Calculated properties

Crystal  System  Theory  Remark  Result
polar orthorhombic (Pca21) HfO2 with N on 3.12% of the anion sites and compensating vacancies on 1.56% of the O sites  (111) film at 0% biaxial strain, Hf32O61N2 cell, lowest unconstrained path found for polarization reversal in 32 formula units  PBEsol  not checked against measurements  transition-state energy for polarization switching, relative to the initial polar state 52.4 meV per formula unit
wurtzite GaN with 8.33% Ca and 8.33% Hf on the cation sublattice  biaxially strained (0%) (0001) film, single Ga40Ca4Hf4N48 SQS, coherent polarization reversal through the layered hexagonal phase  LDA  not checked against measurements  transition-state energy for polarization switching, relative to the initial polar state 433.1 meV per formula unit; end-point energy difference of the switching path (final minus initial) at fixed dopant arrangement 12.9 meV per formula unit; spontaneous polarisation along c, taken as half the switched charge 125.8 μC/cm²
wurtzite ZnO with Ca on 25% of the cation sites  (0001) film at -3% biaxial strain, one quasi-random Zn36Ca12O48 cell, lowest unconstrained path found for polarization reversal in 48 formula units  r²SCAN+rVV10  not checked against measurements  transition-state energy for polarization switching, relative to the initial polar state 52.7 meV per formula unit
vacancy-compensated Y-doped Pca2₁ Hf0.5Zr0.5O2, Y on 12.5% of cation sites and vacancies on 3.12% of O sites  Hf14Zr14Y4O62 SQS (one configuration), (111) film strained biaxially by 0%, collective polarization reversal, anions crossing the cation planes, Pbcm-mediated  r²SCAN+rVV10  not checked against measurements  transition-state energy for polarization switching, relative to the initial polar state 171.1 meV per formula unit; end-point energy difference of the switching path (final minus initial) at fixed dopant arrangement 21.9 meV per formula unit; spontaneous polarisation along c, taken as half the switched charge 70.7 μC/cm²; P_s along the film normal 41.1 μC/cm²
wurtzite GaN with 8.33% Zn and 8.33% Ti on the cation sublattice  biaxially strained (0%) (0001) film, single Ga40Zn4Ti4N48 SQS, coherent polarization reversal through the layered hexagonal phase  r²SCAN+rVV10  not checked against measurements  transition-state energy for polarization switching, relative to the initial polar state 466.5 meV per formula unit; end-point energy difference of the switching path (final minus initial) at fixed dopant arrangement 1.7 meV per formula unit; spontaneous polarisation along c, taken as half the switched charge 131.8 μC/cm²
wurtzite AlN with 12.5% Li and 12.5% Ta on the cation sublattice  σ = 0, Al36Li6Ta6N48 SQS (one configuration), homogeneous P reversal, wurtzite → h-BN-like → inverted wurtzite  r2SCAN  not checked against measurements  transition-state energy for polarization switching, relative to the initial polar state 84.8 meV per formula unit; end-point energy difference of the switching path (final minus initial) at fixed dopant arrangement -41.7 meV per formula unit; spontaneous polarisation along c, taken as half the switched charge 110.6 μC/cm²
cation-deficient wurtzite AlN with 2.08% of cation sites vacant to compensate Si on 6.25% of cation sites  (0001) film, in-plane biaxial strain 0%, a single quasi-random Al44Si3N48 configuration, best (lowest) unconstrained path found for reversing P in 48 f.u.  PBEsol  not checked against measurements  transition-state energy for polarization switching, relative to the initial polar state 70.1 meV per formula unit
polar o-Hf0.75Zr0.25O2 with 6.25% of the cations replaced by Si  zero stress, single Hf23Zr7Si2O64 SQS, homogeneous polarization switching via the tetragonal phase  r2SCAN  not checked against measurements; the tetragonal structure is distorted  transition-state energy for polarization switching, relative to the initial polar state 17.4 meV per formula unit; end-point energy difference of the switching path (final minus initial) at fixed dopant arrangement -0.1 meV per formula unit; spontaneous polarisation along c, taken as half the switched charge 38.7 μC/cm²
Sc- and Mo-codoped o-HfO2 (Pca2₁), Sc at 6.25% and Mo at 3.12% of the cation sublattice  zero stress, single Hf29Sc2MoO64 SQS cell, homogeneous polarization switching with polar and spacer layers interchanged  r2SCAN  not checked against measurements; another path to the same state is lower  transition-state energy for polarization switching, relative to the initial polar state 55.4 meV per formula unit
Y- and Nb-codoped o-HfO2 (Pca2₁), Y at 6.25% and Nb at 6.25% of the cation sublattice  biaxially strained (0%) (001) film, single Hf28Y2Nb2O64 SQS, coherent polarization reversal through the tetragonal structure  PBEsol  not checked against measurements  transition-state energy for polarization switching, relative to the initial polar state 63.5 meV per formula unit; end-point energy difference of the switching path (final minus initial) at fixed dopant arrangement -3.1 meV per formula unit; spontaneous polarisation along c, taken as half the switched charge 53.9 μC/cm²
wurtzite Al0.75Sc0.25N with Zr on 6.25% of the cation sites and compensating vacancies on 2.08% of the cation sites  (0001) film at -2% biaxial strain, one quasi-random Al32Sc12Zr3N48 cell, uniform polarization reversal through the layered hexagonal structure  LDA  not checked against measurements  transition-state energy for polarization switching, relative to the initial polar state 277.4 meV per formula unit; end-point energy difference of the switching path (final minus initial) at fixed dopant arrangement 9.5 meV per formula unit; spontaneous polarisation along c, taken as half the switched charge 114.2 μC/cm²
wurtzite GaN with 16.7% Mg and 16.7% Zr on the cation sublattice  (0001) film, in-plane biaxial strain +2%, a single quasi-random Ga32Mg8Zr8N48 configuration, best (lowest) unconstrained path found for reversing P in 48 f.u.  PBEsol  not checked against measurements  transition-state energy for polarization switching, relative to the initial polar state 72.4 meV per formula unit
wurtzite AlN with 12.5% Ga and 12.5% Y on the cation sublattice  zero stress, single Al36Ga6Y6N48 SQS, lowest-energy unconstrained switching path found, 48 f.u. reversed  HSE06 on r²SCAN+rVV10 geometries  not checked against measurements  transition-state energy for polarization switching, relative to the initial polar state 65.4 meV per formula unit
wurtzite AlN with 8.33% Li and 8.33% Ta on the cation sublattice  zero stress, single Al40Li4Ta4N48 SQS, lowest-energy unconstrained switching path found, 48 f.u. reversed  r²SCAN+rVV10  not checked against measurements  transition-state energy for polarization switching, relative to the initial polar state 57.8 meV per formula unit
polar orthorhombic (Pca21) Hf0.5Zr0.5O2 with Sr on 3.12% of the cation sites and Ta on 6.25% of the cation sites  stress-free, one quasi-random Zr15Hf14Ta2SrO64 cell, lowest unconstrained path found for polarization reversal in 32 formula units  HSE06 on r²SCAN+rVV10 geometries  not checked against measurements  transition-state energy for polarization switching, relative to the initial polar state 44.0 meV per formula unit
vacancy-compensated Y-doped Pca2₁ Hf0.25Zr0.75O2, Y on 6.25% of cation sites and vacancies on 1.56% of O sites  zero stress, single Zr23Hf7Y2O63 SQS, homogeneous polarization switching via the tetragonal phase  PBEsol  not checked against measurements  transition-state energy for polarization switching, relative to the initial polar state 34.9 meV per formula unit; end-point energy difference of the switching path (final minus initial) at fixed dopant arrangement 13.1 meV per formula unit; spontaneous polarisation along c, taken as half the switched charge 49.1 μC/cm²
polar orthorhombic (Pca21) HfO2 with Gd on 6.25% of the cation sites and F on 3.12% of the anion sites  stress-free, one quasi-random Hf30Gd2O62F2 cell, uniform polarization reversal through the tetragonal structure  r2SCAN  not checked against measurements; the tetragonal structure is distorted  transition-state energy for polarization switching, relative to the initial polar state 72.3 meV per formula unit; end-point energy difference of the switching path (final minus initial) at fixed dopant arrangement 6.6 meV per formula unit; spontaneous polarisation along c, taken as half the switched charge 48.1 μC/cm²
wurtzite AlN with 8.33% Ga and 8.33% Y on the cation sublattice  σ = 0, Al40Ga4Y4N48 SQS (one configuration), homogeneous P reversal, wurtzite → h-BN-like → inverted wurtzite  r2SCAN  not checked against measurements  transition-state energy for polarization switching, relative to the initial polar state 256.2 meV per formula unit; end-point energy difference of the switching path (final minus initial) at fixed dopant arrangement 2.5 meV per formula unit
vacancy-compensated Sc-doped Pca2₁ HfO2, Sc on 12.5% of cation sites and vacancies on 3.12% of O sites  biaxially strained (+2%) (111) film, single Hf28Sc4O62 SQS, coherent polarization reversal through the tetragonal structure  LDA  not checked against measurements; the tetragonal structure is distorted  transition-state energy for polarization switching, relative to the initial polar state 36.3 meV per formula unit; end-point energy difference of the switching path (final minus initial) at fixed dopant arrangement 17.5 meV per formula unit; spontaneous polarisation along c, taken as half the switched charge 44.6 μC/cm²
cation-deficient wurtzite ZnO with 6.25% of cation sites vacant to compensate Ga on 12.5% of cation sites  zero stress, single Zn39Ga6O48 SQS, lowest-energy unconstrained switching path found, 48 f.u. reversed  PBEsol  not checked against measurements  transition-state energy for polarization switching, relative to the initial polar state 46.9 meV per formula unit
vacancy-compensated Sr-doped Pca2₁ ZrO2, Sr on 6.25% of cation sites and vacancies on 3.12% of O sites  Zr30Sr2O62 SQS (one configuration), (001) film strained biaxially by -2%, collective polarization reversal, anions crossing the cation planes, Pbcm-mediated  r2SCAN  not checked against measurements  transition-state energy for polarization switching, relative to the initial polar state 116.7 meV per formula unit; end-point energy difference of the switching path (final minus initial) at fixed dopant arrangement 0.1 meV per formula unit; spontaneous polarisation along c, taken as half the switched charge 61.3 μC/cm²
polar orthorhombic (Pca21) Hf0.5Zr0.5O2 with N on 1.56% of the anion sites and F on 1.56% of the anion sites  stress-free, one quasi-random Hf16Zr16O62NF cell, uniform polarization reversal through the tetragonal structure  HSE06 on r²SCAN+rVV10 geometries  not checked against measurements  transition-state energy for polarization switching, relative to the initial polar state 62.0 meV per formula unit
wurtzite AlN with 12.5% Mg and 12.5% Ge on the cation sublattice  zero stress, single Al36Mg6Ge6N48 SQS, lowest-energy unconstrained switching path found, 48 f.u. reversed  LDA  not checked against measurements  transition-state energy for polarization switching, relative to the initial polar state 82.0 meV per formula unit
wurtzite AlN with 4.17% Ga and 4.17% Y on the cation sublattice  σ = 0, Al44Ga2Y2N48 SQS (one configuration), homogeneous P reversal, wurtzite → h-BN-like → inverted wurtzite  LDA  not checked against measurements  transition-state energy for polarization switching, relative to the initial polar state 201.2 meV per formula unit; end-point energy difference of the switching path (final minus initial) at fixed dopant arrangement 0.9 meV per formula unit
polar orthorhombic (Pca21) Hf0.5Zr0.5O2 with Al on 3.12% of the cation sites and H on 1.56% of the anion sites  stress-free, one quasi-random Zr16Hf15AlO63H cell, uniform polarization reversal with oxygen crossing the cation planes, through Pbcm  LDA  not checked against measurements  transition-state energy for polarization switching, relative to the initial polar state 141.7 meV per formula unit; end-point energy difference of the switching path (final minus initial) at fixed dopant arrangement 18.5 meV per formula unit; spontaneous polarisation along c, taken as half the switched charge 68.9 μC/cm²
La- and W-codoped o-ZrO2 (Pca2₁), La at 6.25% and W at 3.12% of the cation sublattice  zero stress, single Zr29La2WO64 SQS, lowest-energy unconstrained switching path found, 32 f.u. reversed  PBEsol  not checked against measurements  transition-state energy for polarization switching, relative to the initial polar state 14.6 meV per formula unit
vacancy-compensated Tb-doped Pca2₁ Hf0.5Zr0.5O2, Tb on 12.5% of cation sites and vacancies on 3.12% of O sites  stress-free, single Hf14Zr14Tb4O62 special quasirandom structure, collective polarization reversal through the Pbcm intermediate with oxygen crossing the cation planes  r²SCAN+rVV10  not checked against measurements  transition-state energy for polarization switching, relative to the initial polar state 165.0 meV per formula unit; end-point energy difference of the switching path (final minus initial) at fixed dopant arrangement 25.2 meV per formula unit; spontaneous polarisation along c, taken as half the switched charge 70.0 μC/cm²
Al,Gd-codoped polar orthorhombic (Pca2_1) Hf0.5Zr0.5O2 with Al on 3.12% and Gd on 3.12% of the cation sites and compensating vacancies on 1.56% of the O sites  zero stress, single Hf15Zr15AlGdO63 SQS, homogeneous polarization switching via the tetragonal phase  r2SCAN  not checked against measurements  transition-state energy for polarization switching, relative to the initial polar state 36.9 meV per formula unit; end-point energy difference of the switching path (final minus initial) at fixed dopant arrangement 12.4 meV per formula unit; spontaneous polarisation along c, taken as half the switched charge 44.7 μC/cm²
wurtzite AlN with Ca on 16.7% of the cation sites and Ge on 16.7% of the cation sites  stress-free, one quasi-random Al32Ca8Ge8N48 cell, lowest unconstrained path found for polarization reversal in 48 formula units  HSE06 on r²SCAN+rVV10 geometries  not checked against measurements  transition-state energy for polarization switching, relative to the initial polar state 57.9 meV per formula unit
wurtzite AlN doped with 25% Dy on the cation sites  zero stress, single Al36Dy12N48 SQS, lowest-energy unconstrained switching path found, 48 f.u. reversed  LDA  not checked against measurements  transition-state energy for polarization switching, relative to the initial polar state 64.4 meV per formula unit
vacancy-compensated Nd-doped Pca2₁ ZrO2, Nd on 6.25% of cation sites and vacancies on 1.56% of O sites  biaxially strained (-2%) (111) film, single Zr30Nd2O63 SQS, coherent polarization reversal through the tetragonal structure  HSE06 on r²SCAN+rVV10 geometries  not checked against measurements  transition-state energy for polarization switching, relative to the initial polar state 39.6 meV per formula unit
vacancy-compensated Lu-doped Pca2₁ Hf0.5Zr0.5O2, Lu on 6.25% of cation sites and vacancies on 1.56% of O sites  biaxially strained (-2%) (111) film, single Hf15Zr15Lu2O63 SQS, coherent polarization reversal through the tetragonal structure  r²SCAN+rVV10  not checked against measurements  transition-state energy for polarization switching, relative to the initial polar state 42.3 meV per formula unit; end-point energy difference of the switching path (final minus initial) at fixed dopant arrangement 12.4 meV per formula unit; spontaneous polarisation along c, taken as half the switched charge 52.7 μC/cm²; P_s along the film normal 31.4 μC/cm²